{"compound": "an extra Mn atom in hydrogenated amorphous silicon nitride (SiN:H) with 20% H", "system": "mean over cells' lowest sites", "method": "r²SCAN+rVV10 on r²SCAN geometries", "remark": "not checked against measurements; the glass is a bond-switching model; the guest binds to a flaw of the glass in some cells; inside a band", "charge-state transition level (+3/+2) referenced to the VBM [eV]": -0.54}
{"compound": "the aqueous conversion of [Fe(C2HO4)(H2O)4]⁺ (octahedral, quintet, ligand bound by 2 carboxyl O, protonated at carboxyl O) to [Fe(C2HO4)(H2O)5]⁺ (octahedral, quintet, ligand bound by 1 carboxyl O, protonated at carboxyl O)", "system": "balanced by liquid water; ligand, in any protonation state: oxalate", "method": "ωB97M-V/SMD//B3LYP-D4 with no outer waters", "remark": "not checked against measurements", "standard Gibbs free energy change at 25 °C [kJ/mol]": 16.1}
{"compound": "Ta(NtBu)(NEt2)3 adsorbed on fluorinated bixbyite In2O3(111), with 3.4 bridging F per nm²", "system": "associative (non-dissociative) adsorption at 0.56 nm⁻²", "method": "r²SCAN+rVV10", "remark": "a bond of the surface opens", "q_ads (Bader, net) [e]": 0.37, "vacuum level shift upon adsorption [eV]": -0.86}
{"compound": "amorphous Ga-Zn-O with Ga:Zn = 1:1", "system": "O atom (bonded to 2 Ga and 2 Zn; 2.94 Å from the defect) at an O vacancy holding one H (charge +1; as H on metal; the missing O was bonded to 1 Ga and 2 Zn; nearest metals Zn at 1.7 Å, Zn at 2.0 Å, Ga at 2.9 Å, Ga at 3.0 Å and Ga at 3.4 Å)", "method": "HSE06 on r²SCAN geometries", "remark": "such values missed their lab check; a learned potential made the glass", "NQCC C_Q for ¹⁷O [MHz]": 3.43}
{"compound": "V_N near the Al₂O₃/GaN(0001) interface", "system": "depth 0.9 Å in the GaN, N-polar (000-1) face against Al₂O₃, interface 2", "method": "DFT-r2SCAN", "remark": "one site in one model; one charge is only metastable; the same calculation in HSE06 missed its lab check", "trap energy ET − EV for the 0/-1 transition, with respect to the GaN valence band [eV]": 3.21}
{"compound": "aqueous cleavage of the Si-O bond of Si(OH)₃-OB(OH)₂ (a cluster model of borosilicate glass) by HF with H₃PO₄", "system": "associative mechanism, 3 additional explicit waters, preformed etchant complex at 1 mol/L", "method": "r²SCAN-D4/SMD//B3LYP-D4", "remark": "this method missed its lab check", "Gibbs free energy of the reactant complex relative to the separated reactants at 25 °C [kJ/mol]": 10.4, "ΔG_TS1 vs. isolated reactants (Si–F bond making plus 2 H transfers, T = 25 °C) [kJ/mol]": 53.7, "free energy of intermediate 1 (adduct) at 25 °C with respect to the separated reactants [kJ/mol]": 13.2, "free energy of the hydrogen-transfer transition state TS2 with respect to the isolated reactants at 25 °C [kJ/mol]": 19.4, "Gibbs free energy of the second intermediate (adduct) relative to the separated reactants at 25 °C [kJ/mol]": 5.9, "Int3 adduct free energy vs. free reactants (25 °C) [kJ/mol]": 12.3}
{"compound": "pyridine adsorbed on fluorinated monoclinic ZrO2(001), with 7.5 bridging F per nm²", "system": "associative (non-dissociative) adsorption at 0.93 nm⁻²", "method": "RPBE-D3//r²SCAN+rVV10", "remark": "not checked against measurements", "adsorption energy (negative if bound) [eV]": -1.24}
{"compound": "tetragonal SrTiO₃", "space_group": "I4/mcm, tetragonal", "system": "substitutional Hg on the Ti site, net magnetization 0 μB (q = 0), 1 μB (q = -1), metastable geometry for q = 0", "method": "HISS", "remark": "one charge is never the lowest (negative U); depends on the cell's size; may include a distortion of the host itself; such values missed their lab check", "vertical emission energy for radiative capture of an electron by the defect in charge state 0 [eV]": 1.25, "vertical electron photoionization energy of the defect in charge state -1 [eV]": 3.89, "vertical emission energy for radiative capture of a hole by the defect in charge state -1 [eV]": 0.17, "vertical valence-band-to-defect transition energy, initial charge 0 [eV]": 2.81}
{"compound": "low-density non-crystalline InGaZnO₄ (mass density 5.24 g/cm³)", "system": "In atom (neighbours O at 2.08, 2.12 and 2.14 Å; nearest metal Zn at 3.08 Å; 2.92 Å from the defect) with the most spin in its sphere at an O vacancy holding one H (charge 0; as H on metal; the missing O was bonded to 2 Ga and 1 Zn; nearest metals Ga at 1.8 Å, Ga at 1.8 Å, In at 3.0 Å, Zn at 3.1 Å and Zn at 4.0 Å)", "method": "HSE06 on r²SCAN geometries", "remark": "not checked against measurements; a learned potential made the glass; this method's Ga and In couplings were 30 to 70% too small in two measured radicals; the isotropic part lacks core polarization; this form is never the stable one in HSE06", "Fermi contact term for ¹¹⁵In [MHz]": 7353, "¹¹⁵In hyperfine interaction along the principal axis of weakest coupling [MHz]": 7244, "principal ¹¹⁵In hyperfine coupling constant of intermediate magnitude [MHz]": 7247, "A_max(¹¹⁵In) (hyperfine principal value of largest magnitude) [MHz]": 7567}
{"compound": "amorphous In-Ga-O with In:Ga = 2:1", "system": "O atom (bonded to 2 In and 2 Ga; 3.54 Å from the defect) at two interstitial H from a split H2 (charge 0; as one H on metal and a hydroxyl; the metals nearest to either H are In at 1.8 Å, Ga at 2.6 Å, In at 2.7 Å, In at 2.7 Å and In at 2.8 Å)", "method": "HSE06 on r²SCAN geometries", "remark": "such values missed their lab check; a learned potential made the glass", "NQCC C_Q for ¹⁷O [MHz]": -3.36}
{"compound": "interstitial H in amorphous In-Si oxide (In:Si = 5:1)", "system": "mean over sites", "method": "DFT-HSE06", "remark": "a learned potential made the glass; probably too shallow; leaves out levels buried in the valence band, so may be too shallow", "filled H KS level vs. CBM, -1 charge state [eV]": -1.99}
{"compound": "β-Si3N4(0001) with 6.0 NH2 and 6.0 NH per nm²", "system": "band of the symmetric N-H stretch of hydrogen-bonded NH2 bonded to Ru and Si (one mode per cell) at the reacting site after the step Ru(chd)(CO)3 → Ru(chd)(CO)2* + CO (chd = 1,3-cyclohexadiene), 1.5 nm² cell", "method": "r²SCAN+rVV10", "remark": "such values missed their lab check in r2SCAN+rVV10; the product may have lower forms", "harm. freq. [cm-1]": 3391, "harmonic frequency ω of the deuterated analog (D for H) [cm-1]": 2458}